- monolayer H-MoTe2 on a polar monolayer of CuGaP2Se6, √3×√3 on 1×1 cells, rotated by 30°, the polar layer strained to fit, the polar layer's dipole towards H-MoTe2, which lies on its side with the Cu: optB86b-vdW (remark: not checked against measurements; the polarity is only the starting one, as the polar layer doesn't keep both) electrostatic potential offset of the upper vacuum from the lower vacuum -0.047 V